Calculated properties

[one-shot HSE06 on r2SCAN+rVV10 orbitals and geometries] m-Hf0.5Zr0.5O2 (001) slab in vacuum (P21/c, 6 cation layers), layer-ordered Hf/Zr, (2×1) surface cell, no adsorbates, 2 Gd on Hf sites with 1 O vacancy per 53 Å² cell, dopants in the first cation layer on the face with the lower pre-doping vacuum level (remark: the same calculation in r2SCAN+rVV10 missed its lab check): segregation energy (mid-film reference, negative values favorable) = -0.736 eV per Gd
[r2SCAN+rVV10] m-HfO2 (111) slab in vacuum (P21/c, 6 cation layers), clean surfaces, 2 Gd substituting for Hf and 1 O vacancy per 49 Å² cell, dopants in the surface cation layer (remark: this method missed its lab check): segregation energy (mid-film reference, negative values favorable) = -1.192 eV per Gd
[PBEsol on r2SCAN+rVV10 geometries] a free-standing (-111) film of 6 cation layers cut from monoclinic (P21/c) ZrO2, with 2 H2O taken up on each face, doped with 2 Gd for Zr and 1 O vacancy per 44 Å² cell, dopants in the second cation layer (remark: the same calculation in r2SCAN+rVV10 missed its lab check): segregation energy (mid-film reference, negative values favorable) = -0.257 eV per Gd